Simulation summary

α-cristobalite SiO2(101) with 4.9 Q³ silanols per nm², MoO2Cl2 adsorbed on a full inhibitor layer of (dimethylamino)trimethylsilane (bound by SiMe3(NMe2) + H* → SiC3H9* + C2H7N; 2.5 per nm²), less one molecule per cell,, lateral cell area: 1.63 nm² by ωB97M-V//r2SCAN+rVV10 (remark: not checked against measurements) => molecular adsorption energy (negative if bound) -0.74 eV